First-principles data

r²SCAN+rVV10 run on Hf0.5Zr0.5O2, polar orthorhombic phase (Pca21), (111) film, +2% biaxial strain, Hf16Zr16O64 SQS cell, homogeneous polarization switching via Pbcm with O crossing the cation planes (remark: not checked against measurements) finished: switching barrier = 165.7 meV per formula unit, spontaneous polarization (half the charge switched along c) = 70.8 μC/cm², spontaneous polarization (normal to the film) = 40.4 μC/cm²